| crystal | space group | functional | volume per atom [A^3/atom] |
|---|---|---|---|
| ZrTi2Nb6 intermetallic | C2/m | PET-MAD-S 1.6 (machine-learned potential) | 18.4 |